Formula	Symmetry	Case	Functional	Result	experimental value
VCoNiSi3	R3m	-	DFT-PBEsol	lowest zone-center optical phonon frequency (negative if imaginary) 146.7 cm^-1	-
(001)-oriented MoO2 surface	Fd-3m	film 4.1 angstroms in thickness	DFT-PBEsol	E_vac − EF 4.92 eV	MoO2 (P21/c): work function = 5.9 eV (photoemission spectroscopy)
Hf3ZrC3N	R3m	Cl atom occupying a C lattice site (site 3 of 3), 1 in every 12 substituted	SevenNet-0 (machine-learned potential)	substitution energy 0.69 eV	-
PtPdSi	F-43m	(110) surface, 10.1 Å film	DFT-PBE	E_vac − EF 5.03 eV	-
Th2Cu	I4/mcm	-	DFT-PBEsol	electronic density of states near the Fermi level (within about 0.2 eV) 1.113 states/eV per atom; isotropic shear modulus μ (Hill approximation) 33.70 GPa; modulus of elasticity (Hill average) 88.97 GPa; stiffness matrix element C11 132.2 GPa; stiffness matrix element C12 66.92 GPa; stiffness matrix element C13 57.63 GPa	-
SiGe5N8	I-4	neutral antisite Si on the Ge sublattice (site 1 of 2), 28-atom supercell	DFT-PBEsol	average outward movement of the atoms coordinating the defect site -0.095 Å; largest displacement of a host atom 0.102 Å	-
α-MoO3	Pnma	two-dimensional crystal, 2-layer stack	PBE0@PBE	theoretical bandgap energy 4.17 eV	bulk MoO3 (Pnma): optical gap = 3.05 eV
(110)-oriented RuTi surface	Pm-3m	film 6.4 angstroms in thickness	DFT (LDA)	mean nearest-neighbour distance 2.568 Å; separation of the film's two opposite outermost atomic planes 4.256 Å; min. internuclear distance 2.525 Å	-
Ru3Co2NiAl6	P-3m1	(10-10) surface, 10.7 Å film	DFT-PBEsol	surface energy 2.86 J/m2	-
InAl4P3As2	R3m	neutral antisite As on the P sublattice (next to 4 Al), 40-atom supercell	DFT (r2SCAN)	average outward movement of the atoms coordinating the defect site 0.053 Å; largest displacement of a host atom 0.066 Å	-
TaNbGa6	C2/m	-	DFT (r2SCAN)	electronic density of states near the Fermi level (within about 0.4 eV) 0.177 states/eV per atom	-
(11-20)-oriented Al2PAs surface	R3m	film 3.9 angstroms in thickness	DFT-PBE	E_vac − E_VBM 6.04 eV	-